Computed values

Compound & Symmetry & System & Theory & DOS within ~0.4 eV of E$_{F}$ [states/eV per atom] \\
\hline
Zr$_{2}$Hf$_{2}$C$_{3}$N & R$\bar{3}$m & neutral Zr vacancy (VZr), 32-atom cell & r²SCAN & 0.240 \\